tetragonal copper potassium selenide (Cu2KSe2) in I4/mmm by r²SCAN (remark: doubtful: it includes the strain energy of another functional's geometry) → E_form -0.64 eV per atom
hexagonal Cu2SnBi intermetallic in P-6m2 by GGA-PBEsol → E_form 0.02 eV per atom
hexagonal hafnium nitride (HfN) in P63/mmc by LDA (remark: doubtful: it includes the strain energy of another functional's geometry) → E_form -2.09 eV per atom [expt.: HfN (Fm-3m): formation enthalpy = -368.84 kJ/mol (298 K)]
α-BiNbO4 by GGA-PBE (remark: doubtful: it includes the strain energy of another functional's geometry) → E_form -2.14 eV per atom
orthorhombic sodium lanthanum zirconium oxide (NaLaZr2O6) in Amm2 by LDA → E_form -3.47 eV per atom
monoclinic CuAlSb4O12 in P2/m by SevenNet-l3i5 (machine-learned potential) → E_form -1.39 eV per atom
InGaAsSb in R3m by LAK → E_form -0.38 eV per atom
Ti2HfCN2 in P3m1 by SCAN (remark: doubtful: it includes the strain energy of another functional's geometry) → E_form -1.67 eV per atom
monoclinic ZrSi2O6 in C2 by GGA-PBEsol → E_form -2.97 eV per atom
monoclinic sodium ruthenium iridium oxide (Na4RuIrO6) in C2 by vdW-DF-cx → E_form -1.46 eV per atom
tetragonal strontium zinc fluoride (SrZnF4) in P4/mmm by PW91 → E_form -2.98 eV per atom
hexagonal gallium lutetium oxide (GaLuO3) in P63/mmc by GGA-PBE → E_form -2.27 eV per atom
D019 V3Sn by LAK (remark: doubtful: it includes the strain energy of another functional's geometry) → E_form 0.01 eV per atom [expt.: V3Sn (cubic, Pm-3n): formation enthalpy = -66.9 kJ/mol, or -0.173 eV/atom (298 K)]
hexagonal niobium aluminum carbide (Nb3AlC2) in P63/mmc by r2SCAN+SOC → E_form -0.68 eV per atom
hexagonal Ni2HgSn intermetallic in P-6m2 by PET-OMat-S (machine-learned potential) → E_form -0.08 eV per atom
monoclinic zirconium titanium cobalt silicide (ZrTi2CoSi4) in Pm by revPBE → E_form -0.55 eV per atom